Simulation summary

We ran transition-state theory on rev-vdW-DF2//r2SCAN+rVV10 on the reaction C6H4N3* + H2O → benzotriazole + OH* at a full inhibitor layer of benzotriazole (bound by benzotriazole + OH* → C6H4N3* + H2O; 4.2 per nm²) on amorphous HfO2 with 6.7 OH/nm² (1.19 nm² slab cell, gas phase at 10 Pa) (remark: r2SCAN+rVV10 missed its lab check on layers' densities and losses; one patch of a glass that a learned potential made) and found that its Arrhenius activation energy of the reaction from the adsorbed state (250 °C) is 0.11 eV, its log10 of the rate constant of the reaction from the adsorbed state in s⁻¹ (250 °C) is 11.3, its Arrhenius activation energy of desorption of the gaseous product (250 °C) is 0.84 eV, its log10 of the rate constant of desorption of the gaseous product in s⁻¹ (250 °C) is 10.6 and its log10 of the reaction probability per collision (250 °C) is -0.3.
When the reaction O-H* + RuCp2 → O-Ru(C5H5)* + CpH (RuCp2 = bis(cyclopentadienyl)ruthenium) on amorphous SiO2 after drying, with exposed, strained Si and a free OH coverage of 1.4 per nm² (1.45 nm² slab cell, gas phase at 10 Pa) is calculated with transition-state theory on optB88-vdW//r2SCAN+rVV10 (remark: r2SCAN+rVV10 missed its lab check on sticking probabilities; one patch of a glass that a learned potential made; the slab has a lower form), the Arrhenius activation energy of the reaction from the adsorbed state (250 °C) is 1.70 eV, the log10 of the rate constant of the reaction from the adsorbed state in s⁻¹ (250 °C) is -4.2, the log10 of the reverse rate constant in s⁻¹ (250 °C) is 6.7 and the log10 of the reaction probability per collision (250 °C) is -14.7.
We ran transition-state theory on rev-vdW-DF2//r2SCAN+rVV10 on the reaction Ru(EtCp)(NC4H4) → C11H12NRu* + H* (by C-H scission, on the surface's metal atoms; Ru(EtCp)(NC4H4) = (ethylcyclopentadienyl)(pyrrolyl)ruthenium) at a full inhibitor layer of acetic acid (bound by AcOH → C2H3O2* + ½ H2; 5.6 per nm²), less one molecule per cell, on TiN (100), bare (1.78 nm² slab cell, gas phase at 10 Pa) (remark: not checked against measurements; from a constrained structure, not a true saddle; its electronic state is in doubt; with estimated vibrations) and found that its Arrhenius activation energy of the reaction from the adsorbed state (250 °C) is 1.64 eV and its log10 of the rate constant of the reaction from the adsorbed state in s⁻¹ (250 °C) is -2.7.
When the reaction [C2H3O2]* + Ru(EtCp)(dmpd) → dmpd* + [C2H3O2]Ru(EtCp)* (Ru(EtCp)(dmpd) = (2,4-dimethylpentadienyl)(ethylcyclopentadienyl)ruthenium) at a full inhibitor layer of acetic acid (bound by AcOH → C2H3O2* + ½ H2; 6.7 per nm²) on bare Cu(111) (1.48 nm² cell, gas at 10 Pa) is calculated with transition-state theory on r2SCAN+rVV10 (remark: not checked against measurements; a surface atom is drawn up, over an unknown barrier; from a constrained structure, not a true saddle; with estimated vibrations), the Arrhenius activation energy of the reaction from the adsorbed state (250 °C) is 4.35 eV, the log10 of the prefactor of the reaction from the adsorbed state in s⁻¹ (250 °C) is 14.1, the log10 of the rate constant of the reaction from the adsorbed state in s⁻¹ (250 °C) is -27.8 and the log10 of the reaction probability per collision (250 °C) is -43.5.